First-principles data

An iron substitutional on iridium in UIr3B2 (P6/mmm) (1 of 18 replaced) was studied in DFT (LDA) (remark: doubtful: it includes the strain energy of another functional's geometry), where its energy of substitution equals -0.15 eV.
Within r2SCAN+rVV10, Na3AgAu2C6 (C2/m) is found to have a volume per atom of 17.6 A^3/atom.
Within DFT-r2SCAN, C15 TaV2 (Fd-3m) is found to have an a-axis lattice constant of 7.108 Å. In the lab, TaV2 (Fd-3m) shows a = 7.16 Å (MgCu2 type, neutron diffraction).
Within DFT-HSE06, neutral selenium on the tin site (next to 2 S, 2 Se and 2 Te) in Sn2SSeTe2 (C2/m) (36-site supercell, all Δμ = 0 relative to the elemental phases) (remark: doubtful: it includes the strain energy of another functional's geometry) is found to have an E_form of 2.07 eV.
Within DFT-r2SCAN, a slab model of the (001) surface of Co3PtNi2 (~10 Å thick, outermost Co replaced by Fe) is found to have a magnetic moment of 1.43 μB/atom.
Within r2SCAN+D3(BJ), the (010) surface of Ca3Zn2Ge4 (C2/m) (8.4 Å film) is found to have a mean density of states in a window of roughly ±0.2 eV centred on E_F of 0.329 states/eV per atom.
Within DFT-r2SCAN, the (110) surface of V9Ir (C2/m) (7.9 Å film) is found to have a mean nearest-neighbour distance of 2.449 Å, an extent of the slab's atomic coordinates along the surface normal of 6.823 Å and a shortest interatomic distance d_min of 2.335 Å.
Within DFT-r2SCAN, Ti2MoCo (P4/mmm) is found to have a volume per atom of 14.5 A^3/atom.
Within HISS, the YNi4ZnSn2 (11-20) surface (R-3m) (4.2 Å thick) is found to have a WF of 4.31 eV.
Within DFT-HSE06, the La3ScO6 (010) surface (Amm2) (9.3 Å thick) is found to have a valence band maximum below the vacuum level of 5.38 eV.
Ca2YO3 (C2/m) was studied in DFT-r2SCAN, where its mean density of states in a window of roughly ±0.4 eV centred on E_F equals 0.184 states/eV per atom.
A neutral Al vacancy in Ti2ZnAl (P4/mmm) (32-atom cell) was studied in DFT-HSE06, where its mean density of states in a window of roughly ±0.4 eV centred on E_F equals 0.705 states/eV per atom.
Ir substituting for Rh in SrRhPF (P4/nmm) (1 in 8) was studied in r2SCAN+SOC, where its mean density of states in a window of roughly ±0.4 eV centred on E_F equals 0.426 states/eV per atom.
the WMoAl2N4 (11-20) surface (P3m1) (7.5 Å thick) was studied in r2SCAN+SOC (remark: doubtful: it includes the strain energy of another functional's geometry), where its surface formation energy equals 1.75 J m⁻².
Within DFT-PBEsol, the TiVAs (100) surface (P4/nmm) (7.1 Å thick) is found to have a mean density of states in a window of roughly ±0.2 eV centred on E_F of 0.886 states/eV per atom.
Within MACE-MPA-0 (machine-learned potential), a neutral Ge vacancy in Fe3GaGe2 (P6/mmm) (36-atom cell, from the pure elements) is found to have an E_form of 2.37 eV.